First-principles data

formula; space group; case; theory; remark; result; experiment
Li8ZrO6; R-3; -; HSE06@PBE; -; "calculated widest DOS gap near the Fermi level EF 6.997 eV; calculated energy gap between occupied and unoccupied states 6.997 eV"; -
orthorhombic MoSe8TaW2; Pmm2; neutral W vacancy (V_W) (site 2 of 2), 24-atom simulation cell; PBE+D3(BJ); -; "average nearest-neighbor outward relaxation at the defect site -0.039 Å; maximum change in position of a host atom 0.071 Å"; -
cubic HNi (001) surface; Fm-3m; 11.2 Å thick film; WC; doubtful: it includes the strain energy of another functional's geometry; surface energy γ 1.6 J/m^2; -
trigonal Al2NP; P3m1; neutral N-on-P antisite (N_P), 36-atom simulation cell; DFT (PBEsol); -; "average nearest-neighbor outward relaxation at the defect site -0.303 Å; maximum change in position of a host atom 0.385 Å"; -
AgAl3; -; (010) film, approx. thickness: 12 Å, orientation: {110} (parent cubic basis); PW91; -; work function 4.2 eV; -
GeSi5; Imm2; (010) surface, 5.8 Å film, hydrogen-capped; DFT-LDA; -; electron affinity 3.5 eV; -
karelianite (O3V2); -; -; DFT (PBEsol); -; "electronic DOS in a window of about ±0.4 eV centered on the Fermi energy 0.515 states/eV per atom; spin polarization near EF 24.00 %"; -
trigonal B2CTe; P3m1; sheet, 1 layer thick; DFT-LDA; -; cleaving energy 0.4 J/m^2; -
monoclinic GeO6Si2; C2; O-site N (N_O) (site 1 of 3), doped with 16.7% nitrogen; DFT (PBEsol); -; "total spin magnetic moment of the cell 1 μB; maximum spin magnetic moment on a single atom 0.550 μB"; -
hexagonal CSeTa2; P-6m2; -; DFT (PBE); -; lowest Γ-point phonon frequency excluding acoustic modes (imaginary reported as negative) 133.5 1/cm; -
triclinic S4Se5; P1; -; DFT-LDA; doubtful: it includes the strain energy of another functional's geometry; mixing energy relative to Se and S in the P3121 structure 35.63 meV atom⁻¹; -
In3PAs2; Imm2; (100) surface, 4.3 Å film; DFT (PBEsol); -; surface energy γ 0.5 J/m^2; -
wurtzite GaN; P63mc; Ga-site Al (Al_Ga), substitution level 1/18; DFT (PBEsol); -; substitution energy -1.8 eV; -
trigonal Al3As5Ga3P; P3m1; As-site Sn (Sn_As) (site 5 of 5), doped with 6.67% tin; HSE06 hybrid DFT; -; "calculated widest DOS gap near the Fermi level EF 0.643 eV; calculated energy gap between occupied and unoccupied states 0.000 eV"; -
α-Li3Sb (0001) surface; -; 16.7 Å thick film; PBE0@PBE; -; electron affinity 2.0 eV; Li3Sb (hexagonal, P63/mmc): electron affinity = 2.9 eV (n-type)
rhombohedral AsCa3O8P; R3m; -; DFT (PBE); -; average electron effective mass 0.50 m_e; -